{"compound": "TiSnS4", "space_group": "P2_1/c", "method": "r²SCAN+SOC", "ΔH_f [eV/atom]": -0.76}
{"compound": "SrMg2PtIn", "space_group": "I4mm", "system": "(100) surface, 13.1 Å film", "method": "GGA-PBEsol", "E_vac − E_F [eV]": 3.36}
{"compound": "(101) SrRuGa surface", "space_group": "P4/nmm", "system": "7.5 Å film", "method": "HSE06 hybrid DFT", "E_vac − E_F [eV]": 3.57}
{"compound": "(100) TiCo3 surface", "space_group": "I4/mmm", "system": "5.3 Å film", "method": "GGA-PBEsol", "net magnetic moment μ [μ_B/atom]": 0.70}
{"compound": "(10-10) Mg6IrPd2 surface", "space_group": "P-3m1", "system": "7.9 Å film", "method": "GGA-PBEsol", "E_vac − E_F [eV]": 3.79}
{"compound": "(110) Mn2IrSi surface", "space_group": "F-43m", "system": "4.1 Å film", "method": "r2SCAN meta-GGA", "D(E) averaged from about 0.2 eV below to about 0.2 eV above E_F [states/eV per atom]": 0.593, "spin polarization ratio near the Fermi energy [%]": -40.34, "max. atomic spin moment m_s [μ_B]": 4.216}
{"compound": "14H-lead iodide", "system": "free-standing 2D crystal, 4 layers", "method": "rVV10", "EA [eV]": 4.16}
{"compound": "TiNb7", "space_group": "I4/mmm", "method": "HSEsol", "theoretical bandgap [eV]": 0.00, "measured": "Nb0.875Ti0.125 (alloy, Im-3m): band gap = 0 eV (a metal, no gap)"}
{"compound": "Cu2Al", "space_group": "I41/amd", "system": "(001) surface, 16.7 Å film", "method": "r2SCAN meta-GGA", "nearest-neighbor distance averaged over all atoms [angstrom]": 2.557, "film thickness (nucleus to nucleus) [angstrom]": 14.83, "smallest interatomic separation [angstrom]": 2.541}
{"compound": "Ruddlesden–Popper Sr3Ti2O7", "system": "Na_Sr (12-fold site), 1 in 6", "method": "mTASK", "M_tot per cell [μ_B]": 1, "max. atomic spin moment m_s [μ_B]": 0.213}
{"compound": "AgInS2 (silver indium sulfide)", "space_group": "Pmn2_1", "system": "Te_S (next to 1 Ag and 3 In), 1 in 16", "method": "HSE06 hybrid DFT", "remark": "doubtful: it includes the strain energy of another functional's geometry", "substitutional energy [eV]": 0.45}
{"compound": "BaIrRhCu", "space_group": "R3m", "system": "In_Ir, 1 in 8", "method": "GGA-PBEsol", "remark": "doubtful", "M_tot per cell [μ_B]": 1.54}
{"compound": "Ba3Ti2InO9", "space_group": "P-3m1", "system": "Ba_i^{0}, 30-atom cell", "method": "r2SCAN meta-GGA", "M_tot per cell [μ_B]": 0.000, "max. atomic spin moment m_s [μ_B]": 0.000}
{"compound": "PdBiS", "space_group": "P2_13", "system": "Pd_S^{0}, 24-atom cell, from the pure elements", "method": "r2SCAN meta-GGA", "E_form [eV]": 1.42}
{"compound": "Ta4Rh5", "space_group": "I4/mmm", "method": "BEEF-vdW", "remark": "doubtful: it includes the strain energy of another functional's geometry", "ΔH_f [eV/atom]": -0.47}
{"compound": "TaMo4Se10", "space_group": "P1", "method": "rVV10", "ΔH_f [eV/atom]": -0.62}